With PBEsol+DMFT, we obtain for nickel tungstate(110) surface (P2/c) (film thickness 3.5 Å) (remark: not the ground state) a long-time d-shell moment in the paramagnet (maximum over sites) of 1.877 μ_B and a largest unscreened (instantaneous) d-shell local moment of 1.917 μ_B.

With PBEsol+DMFT, we obtain for B4 Fe3 La1 O12 (R32) (remark: not the ground state) a long-time d-shell moment in the paramagnet (maximum over sites) of 4.729 μ_B and a largest unscreened (instantaneous) d-shell local moment of 4.754 μ_B.

Calculations on Hf-site Sc in Hf1 Mn2 Ta1 (P4/mmm) (1 of 8 replaced) with PBEsol+DMFT yield a long-time d-shell moment in the paramagnet (maximum over sites) of 0.320 μ_B and a largest unscreened (instantaneous) d-shell local moment of 1.869 μ_B.

With PBEsol+DMFT, we obtain for Co5 Mn1 Ta4 V2 (Amm2) a long-time d-shell moment in the paramagnet (maximum over sites) of 1.205 μ_B, a largest unscreened (instantaneous) d-shell local moment of 2.313 μ_B and a mass enhancement m*/m of 1.469.

Calculations on geikielite (magnesium titanate) (R3̄) with PBEsol+DMFT yield a long-time d-shell moment in the paramagnet (maximum over sites) of 0.019 μ_B and a largest unscreened (instantaneous) d-shell local moment of 1.168 μ_B.

Calculations on Pb-site Mn (3-fold site) in tetragonal red lead (1 of 12 replaced) with PBEsol+DMFT yield a long-time d-shell moment in the paramagnet (maximum over sites) of 3.847 μ_B and a largest unscreened (instantaneous) d-shell local moment of 3.939 μ_B.

Calculations on Mn1 Si1 Ta4(101) surface (P4/mcc) (film thickness 3.9 Å) with PBEsol+DMFT yield a long-time d-shell moment in the paramagnet (maximum over sites) of 0.459 μ_B, a largest unscreened (instantaneous) d-shell local moment of 2.007 μ_B and a mass enhancement m*/m of 1.148.

With PBEsol+DMFT, we obtain for a film, in (111) orientation, of molybdenum dioxide (film thickness ~8 Å) a long-time d-shell moment in the paramagnet (maximum over sites) of 1.856 μ_B and a largest unscreened (instantaneous) d-shell local moment of 2.184 μ_B.